First-principles data

When an isolated slab of 12 cation layers cleaved from bulk rutile TiO2 (P42/mnm) along the (001) plane (without adsorbed species) is calculated with PBEsol on r2SCAN+rVV10 geometries (remark: not checked against measurements; these methods wrongly put other TiO2 phases below rutile), the relative energy with respect to the bulk rutile phase (P42/mnm) is 290.9 meV per cation.